amorphous Si3N4 with 4.3 NH2 and 4.3 NH per nm², reaction [C6H4N3]* + HfCl4 → Cl* + [C6H4N3]HfCl3 at a full inhibitor layer of benzotriazole (bound by benzotriazole + NH2* → C6H4N3* + NH3; 3.4 per nm²), less one molecule per cell,, 1.16 nm² cell | HSE06-D3(BJ)//r2SCAN+rVV10 (remark: not checked against measurements; an unconfirmed saddle; its edge-sharing tetrahedra may be unusually reactive; one patch of a glass that a learned potential made; the slab has a lower form) | TS energy relative to separated reactants -0.81 eV | energy barrier with respect to the adsorbed state 0.74 eV
a-Al$_2$O$_3$ slab with 7.2 surface OH per nm², reaction [C2H2N3]H* + MoCl5 → [C2H2N3]MoCl4* + HCl at a full inhibitor layer of 1,2,4-triazole (bound by triazole + OH* → C2H2N3* + H2O; 2.7 per nm²), 1.11 nm² supercell | rev-vdW-DF2//r2SCAN+rVV10 (remark: not checked against measurements; one patch of a glass that a learned potential made; the slab has a lower form) | TS energy relative to separated reactants 1.25 eV | energy barrier with respect to the adsorbed state 2.78 eV | reaction energy from the separated reactants to the separated products 0.93 eV
α-cristobalite SiO$_2$(101) with single silanols (one OH per surface Si) at 4.9 per nm², reaction O-Ta(NMe2)4* + H → O-Ta(NMe2)3* + HNMe2 (ligand's removal by a hydrogen atom; following O-H* + Ta(NMe2)5 → O-Ta(NMe2)4* + HNMe2; the grafted Ta is bonded to one O of the surface), 1.63 nm² surface cell | HSE06-D3(BJ)//r2SCAN+rVV10 with a ωB97M-V cluster correction (remark: not checked against measurements) | transition state energy with respect to the isolated reactants -0.30 eV
clean Ru(0001) surface, reaction Ru(EtCp)2 → C14H17Ru* + H* (by C-H scission; Ru(EtCp)2 = bis(ethylcyclopentadienyl)ruthenium) at a full inhibitor layer of butylphosphonic acid (bound by BuPO3H2 → PC4H10O3* + ½ H2; 5.7 per nm²), less one molecule per cell,, 1.57 nm² supercell | optB88-vdW//r2SCAN+rVV10 (remark: not checked against measurements; the reference layer relaxed to a lower form) | TS energy relative to separated reactants 1.31 eV | energy barrier with respect to the adsorbed state 2.26 eV | E$_{TS}$(inhibited) − E$_{TS}$(uninhibited), each at its best site 2.98 eV | reaction energy to the adsorbed products, relative to the separated reactants 1.23 eV
clean W(110) surface, reaction MoOF4 → MoF4* + O* at a full inhibitor layer of bis(dimethylamino)dimethylsilane (bound by SiMe2(NMe2)2 → SiC4H12N* + C2H6N*; 1.3 per nm²), less one molecule per cell,, 1.48 nm² supercell | r2SCAN+rVV10 (remark: not checked against measurements) | TS energy relative to separated reactants -4.62 eV | E$_{TS}$(inhibited) − E$_{TS}$(uninhibited), each at its best site -0.35 eV | reaction energy to the adsorbed products, relative to the separated reactants -5.49 eV
amorphous HfO2 with 6.7 OH per nm², reaction O-H* + Hf(NMe2)4 → O-Hf(NMe2)3* + HNMe2 (Hf(NMe2)4 = tetrakis(dimethylamido)hafnium) at a full inhibitor layer of (dimethylamino)trimethylsilane (bound by SiMe3(NMe2) + H* → SiC3H9* + C2H7N; 2.5 per nm²), 1.19 nm² cell | r2SCAN+rVV10 (remark: not checked against measurements; one patch of a glass that a learned potential made; the top may be a constrained point on the way into the layer) | TS energy relative to separated reactants 0.73 eV | energy barrier with respect to the adsorbed state 1.67 eV | E$_{TS}$(inhibited) − E$_{TS}$(uninhibited), each at its best site 2.79 eV
clean Cu(111) surface, reaction [C2H3O2]* + MoCl5 → Cl* + [C2H3O2]MoCl4* at a full inhibitor layer of acetic acid (bound by AcOH → C2H3O2* + ½ H2; 6.7 per nm²), 1.48 nm² supercell | rev-vdW-DF2//r2SCAN+rVV10 (remark: not checked against measurements; a higher saddle may lie on the way; an unconfirmed saddle) | TS energy relative to separated reactants 0.26 eV